Calculated properties

formula	symmetry	case	functional	result	measured
Rb2GeSbOS3I	P21	-	r2SCAN+rVV10	formation enthalpy -1.1 eV atom⁻¹	-
ScSe2	C2/m	-	hybrid DFT (HSE06)	calculated energy band gap 0.9 eV	-
Ti3Nb3W2O16	C2	-	r2SCAN+rVV10	formation enthalpy -2.8 eV atom⁻¹	-
α-germanium telluride	-	-	r2SCAN+rVV10	density ρ 6.11 g/cc; atomisation energy per atom 3.32 eV atom⁻¹	density = 6.14 g/cm³, cohesive energy = 589 kJ/mol (heats of formation)
Cs4LiSn8TeI2Cl17	P1	-	HSEsol	calculated energy band gap 2.8 eV	-
Cu6ZnAl	Fm-3m	spin-orbit: if heavy	DFT (r2SCAN)	r2SCAN electron-phonon resistivity at room temperature in the lowest-resistivity direction, including any SOC correction 3.94 uOhm cm; r2SCAN electrical resistivity anisotropy ratio (max/min, including any SOC correction) 1.00; phonon contribution to the resistivity at 77 K from Ziman's formula with the r2SCAN functional and any spin-orbit coupling (SOC) correction 0.61 uOhm cm; phonon-limited TCR at room temperature (r2SCAN, including any SOC correction) 0.364 % per K; electron Drude lifetime τ_D at room temperature from r2SCAN, with spin–orbit correction if any 18.1 fs; bare plasma frequency from the r2SCAN functional, after any correction for spin-orbit effects 8.28 eV	-
Na16Ga4GeTe12	I23	-	DFT (r2SCAN)	formation enthalpy -0.9 eV atom⁻¹	-
Al2WO6	P42/mnm	-	hybrid DFT (HSE06)	total magnetic moment per atom 0.0 μB/atom	-
KNa3CaFe3P4O16	Pm	-	a learned potential, harmonic, on a structure that the potential relaxed and DFT didn't	MLIP-predicted lowest ω_opt(Γ) (< 0 if imaginary) 62 cm^-1; ω_max(Γ) (MLIP, no LO-TO splitting) 1193 cm^-1; lowest vibrational wavenumber among modes that double the unit cell (machine-learned force field, negative when imaginary) 39 cm^-1; most negative phonon frequency (MLIP, 0 if no imaginary modes) 0 cm^-1; upper limit of the phonon spectrum predicted by an ML potential 1209 cm^-1; average vibrational frequency calculated with a machine-learned force field 436 cm^-1	-
delafossite copper gallium oxide	R-3m	temperature: 300	r2SCAN+U	lattice thermal conductivity along the most conductive direction at room temperature (BTE, r2SCAN+U) 41.82 W/(m K); average lattice thermal conductivity of the isotopically pure crystal at room temperature (BTE, r2SCAN+U) 30.44 W/(m K); relative weight of four-phonon processes in the scattering of heat-conducting phonons at room temperature (r2SCAN+U Boltzmann transport) 12.6 %; thermal-conductivity-weighted median phonon mean free path Λ_50 at room temperature (Boltzmann transport, r2SCAN with Hubbard U) 132.6 nm; a-axis lattice thermal conductivity κ_lat at room temperature (r2SCAN+U, phonon BTE) 23.94 W/(m K); lattice thermal conductivity along the b axis at room temperature (BTE, r2SCAN+U) 23.94 W/(m K)	-
WBSe3	P-3m1	-	r2SCAN+rVV10	total magnetic moment per atom 0.0 μB/atom	-
BaTiSi2O7	P4bm	-	DFT (r2SCAN)	total magnetic moment per atom 0.0 μB/atom	-
HgCdS2	P-4m2	-	r2SCAN+rVV10	total magnetic moment per atom 0.0 μB/atom	-
Ga2Sn2O7	I4/m	(310) surface	DFT (r2SCAN)	surface energy per unit area 1.2 J m⁻²	-
CsCuZnTiSe4	P2	-	HSEsol	calculated lowest direct bandgap 2.55 eV; calculated band gap with SOC 2.51 eV; density ρ 4.23 g/cc; energy relative to the most stable decomposition products 29 meV atom⁻¹	-
FeAuO2	P42/mcm	-	r2SCAN+U	density ρ 7.74 g/cc; energy relative to the most stable decomposition products 257 meV atom⁻¹	-
Li6WNiAs4	I222	-	DD-RSH-CAM with spin-orbit coupling	calculated energy band gap 1.0 eV	-
stannite-type Cu2CdSiTe4	-	temperature: 300, bands: hse06, carriers: holes, doping: 19	strained cells' stresses (r2SCAN)	P-wave modulus (AMSET input) 85 GPa	-
TiFe2BeSi2	C2/m	-	DFT (r2SCAN)	density ρ 5.34 g/cc; energy relative to the most stable decomposition products 210 meV atom⁻¹; atomisation energy per atom 4.77 eV atom⁻¹; DOS(E_F) 0.33 per eV per atom	-
Al2SiCN2	Cmc21	-	evGW0	calculated energy band gap 5.8 eV	-
KTlGa2Te3	P2/m	temperature: 300	Boltzmann equation in PET-MAD, on a structure that the potential relaxed and DFT didn't	ratio of coherences' conductivity κ_C to total lattice thermal conductivity at room temperature (Boltzmann equation, machine-learned force field) 57.79 %; relative contribution of four-phonon processes to the scattering of heat-carrying modes at room temperature, from the Boltzmann transport equation with a machine-learned potential 19.6 %; phonon mean-free-path at a normalised accumulated thermal conductivity of 0.5 at room temperature (Peierls–Boltzmann equation, ML interatomic potential) 1.7 nm; lattice thermal conductivity along the a axis at room temperature from the Boltzmann transport equation with a machine learning interatomic potential 0.28 W/(m K); bb component of the lattice thermal conductivity tensor at room temperature (BTE with MLIP force constants) 0.19 W/(m K); c-axis lattice thermal conductivity at room temperature from the Boltzmann transport equation with a machine-learned potential 0.23 W/(m K)	-
ScTiTaWC4	R3m	-	DFT (PBEsol)	total magnetic moment per atom 0.0 μB/atom	-
Pt2TiO6	P-31m	(10-11) surface plane	DFT (r2SCAN)	surface energy per unit area 1.6 J m⁻²	-
K2Al4GeSiAs2	P3m1	(01-14) surface	r2SCAN+rVV10	surface energy per unit area 0.6 J m⁻²	-
ordered In0.5Al0.5P	P-4m2	-	r2SCAN+rVV10	volume per atom 23 Å3/atom	-
V3W	Fm-3m	(331) surface plane	DFT (r2SCAN)	WF 4.3 eV	-
Ta3Mo5C4N4	Pmm2	-	DFT (r2SCAN)	formation enthalpy -0.7 eV atom⁻¹	-
BiZn(OH)Te2·5H2O	Cm	-	HSE06 with spin-orbit coupling	E_g^dir − E_g (HSE06+SOC) 0.29 eV; valley splitting Δ_v of the valence band edge at the HSE06 level 129 meV; proportion of Rashba-type spin texture at the CB edge calculated with HSE06 12 %	-
Y4ZrN3Cl4	R-3m	-	r2SCAN+D4	energy relative to the most stable decomposition products 31 meV atom⁻¹	-
Sr5Zr2Ti2NbN10	P4	-	r2SCAN+rVV10	shear modulus 49 GPa; elastic modulus 131 GPa	-
barium nickelate	P63cm	-	r2SCAN+U	density ρ 6.12 g/cc; energy relative to the most stable decomposition products -69 meV atom⁻¹	-
VCrB8	P2/m	-	r2SCAN+rVV10	formation enthalpy -0.3 eV atom⁻¹	-